We ran HSE06 hybrid DFT on L10 FeCo (P4/mmm) and found that its magnetic moment is 2.5 μB per atom. In the lab, FeCo (CuZn type, Pm-3m) shows a saturation moment per atom of 2.35 μB (0 K, ordered state). We ran DFT (PBEsol) on CuNi₂Co₃ (P4/mmm, #123) (at the lattice parameters of PtNi₂Co₃) and found that its magnetic moment is 1.1 μB per atom. When iron diantimonide (I4/mcm, #140) is calculated with TM, the magnetic moment is 0.7 μB per atom. We ran optB88-vdW on L10 MnPd (P4/mmm) (remark: not the ground state) and found that its magnetic moment is 2.2 μB per atom.